## Ba₂OTe in P4/nmm, tetragonal
PBEsol results
remark: without LO-TO splitting
highest optical phonon frequency at Γ: 378 cm-1

## SnWTa₂Se₈ in P3m1, trigonal
r2SCAN+rVV10 results
remark: without LO-TO splitting
highest optical phonon frequency at Γ: 285 cm-1

## RbPbBr3 in Pnma
r2SCAN+rVV10 results
remark: doubtful: it includes the strain energy of another functional's geometry
enthalpy of formation: -1.65 eV atom⁻¹

## Sb₃GaSe₂S₂Te₂ in Cm, monoclinic
HISS+SOC results
calculated bandgap energy: 1.06 eV

## Cu₄CsP₃ in R-3m, rhombohedral
r2SCAN results
crystal density: 5.377 g/cm³
mean nearest-neighbor separation: 2.433 Å
unit-cell parameter a: 3.844 Å
unit-cell edge length c: 34.75 Å
Cs-site bond length averaged over the 6 nearest neighbours: 3.525 Å

## Sn₂ZnZr in P4/mmm, tetragonal
PBEsol results
incompressibility: 90 GPa

## VNi2Ag in P4/mmm, on the lattice of VPd2Ag
PBEsol results
remark: without LO-TO splitting
highest optical phonon frequency at Γ: 232 cm-1

## Ru₂Zn₃Y in Cmmm, orthorhombic
PET-OMat-S (machine-learned potential) results
remark: without LO-TO splitting
highest optical phonon frequency at Γ: 275 cm-1

## ordered Ba₀.₂₅Ca₀.₇₅S in Cmmm, orthorhombic
PBEsol results
cell volume per atom: 24.7 A^3/atom

## L12 Cu3Al in Pm-3m
PET-MAD-S 1.6 (machine-learned potential) results
enthalpy of formation: -0.18 eV atom⁻¹
expt.: Cu3Al (phase not stated): formation enthalpy = -16.8 kcal/mol (298 K)

## Bi₂CsF₇ in Cmmm, orthorhombic, +1.5% strain applied along the [001] axis
r2SCAN results
remark: without LO-TO splitting
highest optical phonon frequency at Γ: 454 cm-1

## PdNi2AgSn2 in Cmmm
MACE-MPA-0 (machine-learned potential) results
remark: without LO-TO splitting
highest optical phonon frequency at Γ: 210 cm-1

## InCs₂As in Amm2, orthorhombic
SCAN+rVV10 results
direction-averaged hole mass m_h (harmonic mean): 1.322 m_e

## WMo2S2Se4 in Cm, +2.4% uniaxial strain along [010], other dimensions held
TASK results
calculated min. direct gap: 1.430 eV

## NbRbSe₃ in Cmc2₁, orthorhombic, biaxial ε_∥ = -1%, (001) plane
r2SCANh results
calculated bandgap energy: 0.50 eV

## Sn7C in Pmm2, +0.75% uniaxial strain along [001]
SevenNet-l3i5 (machine-learned potential) results
wavenumber of the lowest-lying optical phonon at the Brillouin zone centre (negative if imaginary): 29.09 cm-1

## Y₂Se₃ in R-3c, rhombohedral
HSE06 results
C13: 47.31 GPa
C33: 87.39 GPa
C44: 28.37 GPa
Poisson's ratio ν_H in the Hill approximation: 0.336
longitudinal acoustic velocity (polycrystalline average): 4.442 km s⁻¹
polycrystalline transverse sound velocity: 2.210 km s⁻¹

## baddeleyite-type NbNO in P21/c
r2SCAN+D3(BJ) results
wavenumber of the lowest-lying optical phonon at the Brillouin zone centre (negative if imaginary): 150.7 cm-1
ε_∞ (isotropic average): 9.402
directionally averaged long-wavelength refractive index: 3.066

## PtIrNiV in Pmmm, orthorhombic
PBEsol results
wavenumber of the lowest-lying optical phonon at the Brillouin zone centre (negative if imaginary): 70.53 cm-1

## In5GaP5Bi in Pmm2
PET-MAD-S 1.6 (machine-learned potential) results
wavenumber of the lowest-lying optical phonon at the Brillouin zone centre (negative if imaginary): 26.02 cm-1
lattice thermal conductivity at room temperature, averaged over x, y and z: 5.863 W/mK
average lattice thermal conductivity of the isotopically pure crystal at room temperature: 5.900 W/mK

## Mg6TiO8 in Fm-3m
LDA+U results
cell volume per atom: 9.7 A^3/atom

## AgPtBa₆ in Amm2, orthorhombic
r2SCAN results
crystal density: 4.891 g/cm³
mean nearest-neighbor separation: 3.303 Å
unit-cell parameter a: 11.46 Å
unit-cell parameter b: 4.435 Å
unit-cell edge length c: 15.06 Å
average distance from the Ba site to the atoms in its nearest-neighbour shell: 3.418 Å

## Zn₃Pb₃Te₄Se₂ in P1, triclinic
optB88-vdW results
direction-averaged hole mass m_h (harmonic mean): 0.319 m_e

## Mo₈Ta in I4/mmm, tetragonal
MACE-MPA-0 (machine-learned potential) results
remark: without LO-TO splitting
highest optical phonon frequency at Γ: 258 cm-1